Computed values

According to sX-LDA, SnCdLi$_{2}$ (space group #216) has a density of states within about 0.2 eV of the Fermi level of 0.092 states/eV per atom.

At the r2SCAN meta-GGA level, PtNi$_{4}$Ti$_{5}$ (space group #123) shows a density of states within about 0.2 eV of the Fermi level of 1.178 states/eV per atom.

According to DFT-LDA, GaInHf$_{4}$ (space group #65) (-1.2% uniaxial strain along [010]) has a density of states within about 0.2 eV of the Fermi level of 0.468 states/eV per atom.

At the DFT-LDA level, Al$_{2}$Pt$_{3}$Ni$_{2}$Nb (space group #156) shows a density of states within about 0.2 eV of the Fermi level of 0.531 states/eV per atom.

According to PBEsol+SOC, VO$_{2}$ (space group #225) has a density of states within about 0.2 eV of the Fermi level of 0.674 states/eV per atom, a largest spin moment on one atom of 1.116 μB and a largest orbital moment on one atom, in size of 0.022 μB.

At the HSE06 hybrid DFT level, In$_{4}$HgPd (space group #123) (on the lattice of PdZnIn4) shows a density of states within about 0.2 eV of the Fermi level of 0.273 states/eV per atom.

At the HSE06 hybrid DFT level, IrPu$_{2}$ (space group #189) shows a density of states within about 0.2 eV of the Fermi level of 0.540 states/eV per atom, a spin polarisation near the Fermi level of 38.47 % and a largest spin moment on one atom of 5.048 μB.

According to r²SCAN-L, Au$_{2}$ScCaGe$_{2}$ (space group #164) has a density of states within about 0.2 eV of the Fermi level of 0.463 states/eV per atom.

At the vdW-DF2 level, GaFe$_{4}$Sc$_{5}$ (space group #123) (remark: doubtful) shows a density of states within about 0.2 eV of the Fermi level of 1.079 states/eV per atom.

According to AM05, Sn$_{4}$Pd (space group #68) (+1% uniaxial strain along [100]) (remark: doubtful) has a density of states within about 0.2 eV of the Fermi level of 0.416 states/eV per atom.

At the GGA-PBEsol level, Zr6AuSn (space group Pm-3) shows a density of states within about 0.2 eV of the Fermi level of 0.590 states/eV per atom, a shear modulus (Hill average) of 65.60 GPa, a Young's modulus (Hill average) of 166.8 GPa, an elastic constant C11 of 240.7 GPa, an elastic constant C12 of 61.65 GPa and an elastic constant C44 of 53.18 GPa.

According to optB88-vdW, Sc$_{2}$PBi (space group #194) has a density of states within about 0.2 eV of the Fermi level of 0.618 states/eV per atom.

At the r²SCAN+rVV10 level, hematite (Fe$_{2}$O$_{3}$) (at 2.5 GPa) (remark: doubtful: the run may have ended in a false, metastable or unconverged electronic or spin state) shows a density of states within about 0.2 eV of the Fermi level of 0.959 states/eV per atom, a spin polarisation near the Fermi level of -34.01 % and a largest spin moment on one atom of 2.707 μB. When Fe2O3 (α, corundum, R-3c) at ambient pressure is measured, the ordered moment is 5 μB (for Fe, approximate, neutron diffraction).

According to DFT-LDA, Co$_{5}$Si$_{3}$ (space group #65) has a density of states within about 0.2 eV of the Fermi level of 0.623 states/eV per atom and a largest spin moment on one atom of 0.000 μB.

According to HISS, NbTaMo$_{2}$As$_{6}$ (space group #8) (at 12 GPa) has a density of states within about 0.2 eV of the Fermi level of 0.252 states/eV per atom.

At the GGA-PBEsol level, PtW$_{3}$ (space group #223) (+2% biaxial strain in the (001) plane, other dimensions held) shows a density of states within about 0.2 eV of the Fermi level of 0.943 states/eV per atom, an energy relative to the unstrained cell of 28.59 meV/atom and a mean in-plane stress, positive in tension of 14.09 GPa.

According to WC, Ti2ZnN (space group P63/mmc) (+2% biaxial strain in the (0001) plane) has a density of states within about 0.2 eV of the Fermi level of 0.489 states/eV per atom.

At the HISS level, AuMo$_{4}$GeC$_{2}$ (space group #187) (-2.4% uniaxial strain along [11-20]) shows a density of states within about 0.2 eV of the Fermi level of 0.373 states/eV per atom, an energy relative to the unstrained cell of 6.752 meV/atom and a uniaxial stress, positive in tension of -7.003 GPa.

According to r2SCAN meta-GGA, Ni$_{3}$Pt$_{3}$Ti$_{2}$ (space group #47) (-1% uniaxial strain along [010]) (remark: doubtful: the average over energy may be far from the value at the Fermi level itself, and can even change the other way) has a density of states within about 0.2 eV of the Fermi level of 0.298 states/eV per atom.

According to optB86b-vdW, PdPt$_{7}$ (space group #225) (at 3 GPa) has a density of states within about 0.2 eV of the Fermi level of 1.872 states/eV per atom.

At the optB88-vdW level, HfZrSnSe6 (space group P3m1) (at 1.5 GPa) shows a density of states within about 0.2 eV of the Fermi level of 0.414 states/eV per atom.

At the r2SCAN meta-GGA level, Al$_{2}$La$_{4}$O (space group #139) (+3.6% shear strain between [110] and [001]) shows a density of states within about 0.2 eV of the Fermi level of 0.700 states/eV per atom, an energy relative to the unstrained cell of 1.605 meV/atom and a shear stress of 0.479 GPa.

According to BEEF-vdW, PtFe$_{2}$ (space group #164) (at 20 GPa) has a density of states within about 0.2 eV of the Fermi level of 1.158 states/eV per atom, a spin polarisation near the Fermi level of -78.25 % and a largest spin moment on one atom of 2.787 μB.

At the v2-sregTM level, Si$_{7}$C (space group #6) (at 5 GPa) shows a density of states within about 0.2 eV of the Fermi level of 0.074 states/eV per atom.